Calculated properties

HfF4(100) facet, ligand transfer F* + Ga(NMe2)3 → NMe2* + GaF(NMe2)2, which hands NMe2 to a top Hf atom (originally bonded to 6 F), A = 1.52 nm² per surface cell; r2SCAN+rVV10; N-Hf distance at the transition state (a bond that the reaction forms) 2.06 Å; Ga-F distance at the transition state (a bond that the reaction forms) 1.90 Å; Ga-N distance at the transition state (a bond that the reaction breaks) 2.70 Å; F-Hf distance at the transition state (a bond that the reaction breaks) 2.14 Å; lower bound on the transition state's imaginary frequency 78 cm-1